Simulation summary

## reaction Ni(tmeda)* → Ni* + tmeda* on Ni-terminated δ-Ni2Si(100) (axes b < a < c), tmeda: tetramethylethylenediamine
harmonic transition-state theory on optB88-vdW//rev-vdW-DF2 results
remark: the same calculation in rev-vdW-DF2 missed its lab check on barriers
log10 of the forward rate constant in s⁻¹ at 200 °C: 4.8
log10 of the forward rate constant in s⁻¹ at 300 °C: 6.3
log10 of the forward rate constant in s⁻¹ at 400 °C: 7.4
300 °C reverse rate constant per site at unit coverages, log10(k/s⁻¹): 7.1